| compound | system | method | remark | relative electronic energy of the adduct intermediate (separated reactants set to zero) [kJ/mol] | electronic energy change from the separated reactants to the second transition state, in which the Si–N bond is cleaved and 2 H transfers take place [kJ/mol] |
|---|---|---|---|---|---|
| cleavage by F⁻ in water of the Si–N bond of a corner Si(OH)-NH unit in the silicon nitride cage cluster Si4(NH)6 with its remaining corners capped by H | 3 additional explicit water molecules, 1 M etchant, associative mechanism | ωB97M-V/SMD//B3LYP-D4 | this method missed its lab check | -50.2 | -21.6 |